Relaxed structures from a DFT study of these cases:
- HfCl4 adsorbed on a full inhibitor layer of (dimethylamino)trimethylsilane (bound by SiMe3(NMe2) → SiC5H14N* + ½ H2; 2.0 per nm²) on bare tetragonal W2N(001), of the β-Mo2N type
- the reaction HfCl4 → HfCl3* + Cl* at a full inhibitor layer of (dimethylamino)trimethylsilane (bound by SiMe3(NMe2) → SiC5H14N* + ½ H2; 2.0 per nm²) on bare tetragonal W2N(001), of the β-Mo2N type
- HfCl4 adsorbed on a full inhibitor layer of (dimethylamino)trimethylsilane (bound by SiMe3(NMe2) → SiC5H14N* + ½ H2; 2.0 per nm²), less one molecule per cell, on bare tetragonal W2N(001), of the β-Mo2N type
- the reaction HfCl4 → HfCl3* + Cl* at a full inhibitor layer of (dimethylamino)trimethylsilane (bound by SiMe3(NMe2) → SiC5H14N* + ½ H2; 2.0 per nm²), less one molecule per cell, on bare tetragonal W2N(001), of the β-Mo2N type

They can include metastable forms and reference structures, such as a clean host or a free molecule. Learned potentials proposed many of the starting structures, and made any amorphous part.

A slab (C10H28N34Si2W64, net moment 0.4 μB), relaxed in r2SCAN+rVV10 with the first 48 atoms held:
138
Lattice="12.1025 0 0 0 12.1025 0 0 0 25" pbc="T T F"
W 3.026 0 6
W 9.077 0 6
W 0 3.026 6
W 6.051 3.026 6
W 3.026 6.051 6
W 9.077 6.051 6
W 0 9.077 6
W 6.051 9.077 6
N 4.538 1.513 6.143
N 10.59 1.513 6.143
N 1.513 4.538 6.143
N 7.564 4.538 6.143
N 4.538 7.564 6.143
N 10.59 7.564 6.143
N 1.513 10.59 6.143
N 7.564 10.59 6.143
W 0 0 6.286
W 6.051 0 6.286
W 3.026 3.026 6.286
W 9.077 3.026 6.286
W 0 6.051 6.286
W 6.051 6.051 6.286
W 3.026 9.077 6.286
W 9.077 9.077 6.286
W 1.513 1.513 7.96
W 7.564 1.513 7.96
W 4.538 4.538 7.96
W 10.59 4.538 7.96
W 1.513 7.564 7.96
W 7.564 7.564 7.96
W 4.538 10.59 7.96
W 10.59 10.59 7.96
N 3.026 0 8.103
N 9.077 0 8.103
N 0 3.026 8.103
N 6.051 3.026 8.103
N 3.026 6.051 8.103
N 9.077 6.051 8.103
N 0 9.077 8.103
N 6.051 9.077 8.103
W 4.538 1.513 8.246
W 10.59 1.513 8.246
W 1.513 4.538 8.246
W 7.564 4.538 8.246
W 4.538 7.564 8.246
W 10.59 7.564 8.246
W 1.513 10.59 8.246
W 7.564 10.59 8.246
N 4.528 4.545 10.041
N 1.526 7.554 10.028
N 1.519 1.516 10.055
N 7.554 1.51 10.084
W 3.039 3.039 10.133
W 9.078 3.017 10.145
N 10.598 4.547 10.075
W 6.03 6.035 10.124
W 0.04 6.08 10.126
N 7.559 7.572 10.063
W 2.994 9.048 10.133
W 9.085 9.09 10.138
N 4.529 10.574 10.062
N 10.6 10.595 10.064
W 0.011 12.094 10.114
W 6.052 12.094 10.143
W 3.027 0.004 10.326
W 12.093 3.031 10.326
W 9.071 6.041 10.316
W 6.051 9.082 10.345
W 9.078 12.097 10.347
W 6.046 3.05 10.355
W 3.034 6.071 10.406
W 0.018 9.074 10.364
W 10.555 7.508 11.949
W 4.542 1.501 11.953
W 10.603 1.503 11.975
W 1.466 4.521 11.965
W 7.575 4.548 11.967
W 1.544 10.642 12.031
W 7.562 10.597 11.977
W 7.574 1.523 12.083
W 1.5 1.552 12.055
W 10.539 4.499 12.077
W 4.581 7.579 12.067
W 7.611 7.559 12.057
W 10.543 10.538 12.093
W 4.559 10.671 12.064
W 4.526 4.532 12.154
W 1.411 7.625 12.188
N 12.08 0.006 12.265
N 3.036 3.013 12.3
N 6.095 6.026 12.27
N 12.075 6.021 12.291
N 3.043 9.092 12.266
N 6.08 0.023 12.381
N 9.071 3.006 12.374
N 9.058 9.054 12.358
H 10.723 10.869 14.221
C 4.721 7.529 14.282
H 3.719 11.4 14.336
H 1.897 0.808 14.448
H 7.403 4.89 14.446
C 1.1 7.84 14.368
N 1.692 10.81 14.384
H 2.378 3.797 14.47
N 4.364 4.55 14.458
H 2.504 5.578 14.471
H 5.406 8.324 14.617
H 10.319 9.155 14.624
H 3.457 9.643 14.584
H 0.226 0.234 14.66
H 4.303 2.445 14.666
H 0.276 7.166 14.658
H 3.744 7.785 14.702
H 5.924 3.142 14.772
C 3.093 10.634 14.832
C 1.263 0.024 14.902
C 2.935 4.654 14.862
C 10.957 10.002 14.89
H 1.96 7.496 14.96
C 4.884 3.292 15.052
H 7.678 6.488 15.113
Si 0.653 9.473 15.082
C 7.066 5.587 15.227
Si 5.239 6.007 15.166
H 10.581 10.39 15.844
H 3.184 10.792 15.914
H 1.409 0.083 15.988
H 2.833 4.643 15.953
H 4.787 3.303 16.145
H 7.325 5.127 16.185
C 0.969 9.466 16.939
C 4.721 6.13 16.974
H 3.695 6.483 17.096
H 1.977 9.126 17.185
H 5.373 6.874 17.443
H 0.274 8.752 17.392
H 0.802 10.43 17.426
H 4.838 5.203 17.541

A slab (C10Cl4H28HfN34Si2W64, net moment 0.1 μB), relaxed in r2SCAN+rVV10 with the first 48 atoms held:
143
Lattice="12.1025 0 0 0 12.1025 0 0 0 25" pbc="T T F"
W 3.026 0 6
W 9.077 0 6
W 0 3.026 6
W 6.051 3.026 6
W 3.026 6.051 6
W 9.077 6.051 6
W 0 9.077 6
W 6.051 9.077 6
N 4.538 1.513 6.143
N 10.59 1.513 6.143
N 1.513 4.538 6.143
N 7.564 4.538 6.143
N 4.538 7.564 6.143
N 10.59 7.564 6.143
N 1.513 10.59 6.143
N 7.564 10.59 6.143
W 0 0 6.286
W 6.051 0 6.286
W 3.026 3.026 6.286
W 9.077 3.026 6.286
W 0 6.051 6.286
W 6.051 6.051 6.286
W 3.026 9.077 6.286
W 9.077 9.077 6.286
W 1.513 1.513 7.96
W 7.564 1.513 7.96
W 4.538 4.538 7.96
W 10.59 4.538 7.96
W 1.513 7.564 7.96
W 7.564 7.564 7.96
W 4.538 10.59 7.96
W 10.59 10.59 7.96
N 3.026 0 8.103
N 9.077 0 8.103
N 0 3.026 8.103
N 6.051 3.026 8.103
N 3.026 6.051 8.103
N 9.077 6.051 8.103
N 0 9.077 8.103
N 6.051 9.077 8.103
W 4.538 1.513 8.246
W 10.59 1.513 8.246
W 1.513 4.538 8.246
W 7.564 4.538 8.246
W 4.538 7.564 8.246
W 10.59 7.564 8.246
W 1.513 10.59 8.246
W 7.564 10.59 8.246
N 1.503 1.512 10.043
W 9.074 3.01 9.974
N 4.524 4.544 10.038
N 1.52 7.549 10.02
N 7.583 1.524 10.065
W 3.022 3.046 10.098
N 10.577 4.525 10.065
W 6.018 6.049 10.128
N 7.552 7.581 10.053
W 3.011 9.046 10.12
W 9.101 9.102 10.129
N 4.564 10.595 10.056
N 10.594 10.583 10.078
W 12.096 12.07 10.137
W 6.106 0.018 10.169
W 0.01 6.042 10.165
W 0.029 3.058 10.321
W 6.024 3.058 10.34
W 9.104 6.055 10.308
W 6.039 9.067 10.343
W 3.006 12.088 10.306
W 9.062 0.002 10.353
W 3.038 6.08 10.389
W 0.042 9.055 10.362
W 4.49 1.523 11.922
W 1.535 4.524 11.946
W 7.583 4.546 11.92
W 1.522 1.497 12.035
N 9.011 3.076 12.039
W 7.63 7.49 12.04
W 10.569 7.53 11.964
W 4.589 7.595 12.048
W 7.589 10.545 12.048
W 1.566 10.615 12.045
W 4.479 10.648 12.046
W 7.485 1.408 12.137
W 10.554 1.581 12.057
W 4.576 4.543 12.134
W 10.685 4.57 12.108
W 10.571 10.687 12.119
W 1.444 7.622 12.19
N 0.062 0.002 12.274
N 3.029 3.034 12.254
N 6.086 6.05 12.284
N 0.043 6.061 12.349
N 9.13 9.011 12.287
N 3.04 9.062 12.273
N 5.937 12.084 12.34
H 2.362 5.672 14.144
Hf 9.105 0.085 14.206
Cl 10.953 3.144 14.153
H 2.171 3.882 14.298
C 4.803 7.568 14.259
H 10.845 10.401 14.349
H 3.695 11.588 14.315
N 4.171 4.596 14.415
C 1.325 7.768 14.382
N 1.751 10.771 14.399
H 1.808 0.779 14.49
H 7.212 4.799 14.466
H 5.671 8.201 14.508
H 3.651 9.802 14.511
Cl 7.426 1.814 14.592
H 4.024 2.494 14.616
C 2.717 4.773 14.648
Cl 7.495 10.362 14.577
H 0.18 0.087 14.695
H 0.567 7.058 14.747
H 3.956 8.053 14.746
H 2.265 7.454 14.844
H 10.605 8.709 14.827
C 3.181 10.741 14.799
C 1.228 12.049 14.933
H 5.606 3.173 15.036
C 4.539 3.335 15.097
C 11.127 9.627 15.116
Si 5.101 5.999 15.175
Si 0.874 9.35 15.182
C 6.889 5.451 15.289
H 7.554 6.321 15.278
H 2.488 4.863 15.716
H 3.297 10.867 15.882
H 1.359 0.005 16.019
H 10.724 9.988 16.063
H 4.237 3.357 16.151
H 7.081 4.9 16.213
Cl 10.108 0.512 16.345
C 4.48 6.167 16.939
H 3.461 6.559 16.993
C 1.354 9.358 16.997
H 2.403 9.099 17.156
H 5.126 6.893 17.443
H 4.526 5.243 17.52
H 0.755 8.59 17.497
H 1.147 10.303 17.504
